Computed values

Q: What does rigid-ion Morse (force field) give for benitoite-type BaTiSi₃O₉ (+1% biaxial strain in the (10-10) plane, other dimensions held)?
A: The elastic strain energy is 2.320 meV per atom and the mean in-plane normal stress in the tension-positive convention is 2.634 GPa.

Task: estimate the PET-OMat-S (machine-learned potential) result for Mo2Re in Fmmm (+1% biaxial strain in the (001) plane).
Answer: elastic strain energy 3.971 meV per atom and mean in-plane normal stress in the tension-positive convention 4.000 GPa

Task: estimate the PET-MAD-S 1.6 (machine-learned potential) result for InBP2 in R3m (-1.2% biaxial strain in the (0001) plane).
Answer: elastic strain energy 2.605 meV per atom and mean in-plane normal stress in the tension-positive convention -1.862 GPa

Q: What does AM05 give for YLuO₃ in P3m1, #156 (+2.4% uniaxial strain along [0001])?
A: The elastic strain energy is 2.999 meV per atom and the tension-positive uniaxial stress is 3.260 GPa.

Q: What does revPBE give for trigonal Te in P3221 (+1.6% uniaxial strain along [1-100], other dimensions held)?
A: The elastic strain energy is 1.102 meV per atom and the tension-positive uniaxial stress is 0.173 GPa.

Task: estimate the MACE-MPA-0 (machine-learned potential) result for PtNi₇Ge₂Si₆ in Pm, #6 (+2.4% biaxial strain in the (010) plane).
Answer: elastic strain energy 5.899 meV per atom and mean in-plane normal stress in the tension-positive convention 3.043 GPa

Q: What does PET-OMat-S (machine-learned potential) give for K₂NiO₂ in I4/mmm, #139 (-1% biaxial strain in the (001) plane)?
A: The elastic strain energy is 0.622 meV per atom and the mean in-plane normal stress in the tension-positive convention is -0.502 GPa.

Task: estimate the PET-MAD-S 1.6 (machine-learned potential) result for M'-YTaO₄ in P2/c, #13 (+2.4% biaxial strain in the (001) plane).
Answer: elastic strain energy 10.96 meV per atom and mean in-plane normal stress in the tension-positive convention 5.686 GPa

Task: estimate the PET-OMAD-S (machine-learned potential) result for Na₆SiWO₈ in P2, #3 (+1% biaxial strain in the (100) plane).
Answer: elastic strain energy 0.949 meV per atom and mean in-plane normal stress in the tension-positive convention 1.272 GPa

Task: estimate the GGA-PBEsol result for Pb2GeSe3 in P-3m1 (+3.6% shear strain between [0001] and [1-100]).
Answer: elastic strain energy 5.463 meV per atom and shear stress 1.843 GPa

Q: What does MACE-MPA-0 (machine-learned potential) give for Gd2O2Se in P-3m1 (-3.6% uniaxial strain along [0001])?
A: The elastic strain energy is 10.33 meV per atom and the tension-positive uniaxial stress is -4.962 GPa.

Q: What does DFT-LDA give for ZrTi3O8 in Cm (+2.4% biaxial strain in the (100) plane, other dimensions held)?
A: The elastic strain energy is 18.26 meV per atom and the mean in-plane normal stress in the tension-positive convention is 9.377 GPa.

Q: What does WC give for PbGe₅ in C2/m, #12 (+3% uniaxial strain along [100]) (remark: doubtful)?
A: The elastic strain energy is 5.721 meV per atom.

Task: estimate the PET-MAD-S 1.6+D3(BJ) (machine-learned potential) result for WMoSSe3 in P3m1 (-2.25% biaxial strain in the (0001) plane, other dimensions held).
Answer: elastic strain energy 15.34 meV per atom and mean in-plane normal stress in the tension-positive convention -5.763 GPa

Q: What does MACE-MPA-0 (machine-learned potential) give for Cd₃SeTe₂ in I-4m2, #119 (-1.6% biaxial strain in the (001) plane)?
A: The elastic strain energy is 1.926 meV per atom and the mean in-plane normal stress in the tension-positive convention is -0.568 GPa.

Task: estimate the GGA-PBEsol result for Na₂CaNI in P4/mmm, #123 (+3% uniaxial strain along [100], other dimensions held) (remark: doubtful: it includes the strain energy of another functional's geometry).
Answer: elastic strain energy 8.573 meV per atom